Q: What does vdW-DF2 give for O$_{3}$ adsorbed on the clean W(110) surface (coverage 0.88 per nm², reacted: split into 3 × O (on W), 2 O-O bonds opened)?
A: The shortest bond from adsorbate O to surface W is 2.08 Å.